Computed values

RPBE on r2SCAN+rVV10 geometries predicts that a polar Pca2_1 HfO2(001) slab between two RhAl(110) electrodes held at the same potential (8 cation planes thick, CsCl-type RhAl strained to fit the film, abrupt single-domain model, polarization counted from cubic fluorite, polarized from bottom to top, with one O moved from the film's outermost layer into the electrode at the top interface, one per 79 Å², neutral cell) (remark: the same calculation in r2SCAN+rVV10 missed its lab check; an electrode reconstructed) has an energy to transfer that O atom into the electrode of 2.88 eV.
spin-polarized r2SCAN+rVV10 on geometries relaxed without spin gives a polar Pca2_1 ZrO2(001) slab between the O faces of two RuO2(100) electrodes shorted together (8 cation planes thick, rutile RuO2 strained to fit the film, abrupt single-domain model, polarization counted from cubic fluorite, polarized from bottom to top, with one O moved from the film's outermost layer into the electrode at the top interface, one per 80 Å², neutral cell) (remark: the same calculation in r2SCAN+rVV10 missed its lab check; an electrode reconstructed; an energy is sensitive to spin; the film's middle turned into the tetragonal phase) an energy to transfer that O atom into the electrode of 4.87 eV.
r2SCAN+rVV10 gives a shorted FeCAP made of (001)-oriented Pca21 HfO2 and W(110) electrodes (8 cation planes thick, bcc W strained to fit the film, abrupt single-domain model, polarization counted from cubic fluorite, polarized from bottom to top, with one O moved from the film's outermost layer into the electrode at the bottom interface, one per 79 Å², neutral cell) (remark: this method missed its lab check) an energy to transfer that O atom into the electrode of 3.50 eV.